{"formula": "ScTaGe4", "sg": "F222", "case": "+0.8% uniaxial strain along [100]", "xc": "GGA-PBE", "d_max from Sc to its first coordination shell [Å]": 2.989, "average Poisson strain [%]": -0.134}
{"formula": "orthorhombic InSc₃N₄", "sg": "#25", "case": "+2% equibiaxial strain in (001)", "xc": "r²SCAN", "d_max from Sc to its first coordination shell [Å]": 2.322, "strain perpendicular to the (001) plane [%]": -2.322}
{"formula": "orthorhombic ScGe", "sg": "#63", "case": "-0.5% equibiaxial strain in (100)", "xc": "GGA-PBEsol", "d_max from Sc to its first coordination shell [Å]": 3.009, "strain perpendicular to the (100) plane [%]": 0.366}
{"formula": "orthorhombic Sc₂Se₃", "sg": "#62", "case": "+1% equibiaxial strain in (100)", "xc": "r²SCAN", "d_max from Sc to its first coordination shell [Å]": 2.847, "strain perpendicular to the (100) plane [%]": -0.756}
{"formula": "orthorhombic Sc₄InN₅", "sg": "#71", "xc": "GGA-PBE", "d_max from Sc to its first coordination shell [Å]": 2.286}
{"formula": "orthorhombic YSc₆InN₈", "sg": "#25", "case": "+0.75% equibiaxial strain in (001)", "xc": "GGA-PBE", "d_max from Sc to its first coordination shell [Å]": 2.348, "strain perpendicular to the (001) plane [%]": -0.360}
{"formula": "monoclinic Sc₂AlGaSiO₈", "sg": "#8", "case": "+2% equibiaxial strain in (010)", "xc": "GGA-PBEsol", "d_max from Sc to its first coordination shell [Å]": 2.077, "strain perpendicular to the (010) plane [%]": -0.995}
{"formula": "monoclinic ScInAl₂N₄", "sg": "#6", "case": "+0.5% equibiaxial strain in (100)", "xc": "GGA-PBEsol", "d_max from Sc to its first coordination shell [Å]": 2.145, "strain perpendicular to the (100) plane [%]": -0.566}
{"formula": "ScTaO4", "sg": "P-1", "case": "+0.5% uniaxial strain along [100]", "xc": "GGA-PBEsol", "d_max from Sc to its first coordination shell [Å]": 2.226, "average Poisson strain [%]": -0.128}
{"formula": "Sc2BiFeO6", "sg": "Cm", "case": "-2% biaxial strain in the (001) plane", "xc": "GGA-PBEsol", "d_max from Sc to its first coordination shell [Å]": 2.091, "strain perpendicular to the (001) plane [%]": 1.250}
{"formula": "orthorhombic YSc₂In₂N₅", "sg": "#44", "case": "+1% equibiaxial strain in (001)", "xc": "r²SCAN", "d_max from Sc to its first coordination shell [Å]": 2.364, "strain perpendicular to the (001) plane [%]": -0.521}
{"formula": "monoclinic LaScSi₂O₇", "sg": "#5", "case": "-2% equibiaxial strain in (001)", "xc": "GGA-PBE", "d_max from Sc to its first coordination shell [Å]": 2.218, "strain perpendicular to the (001) plane [%]": 2.197}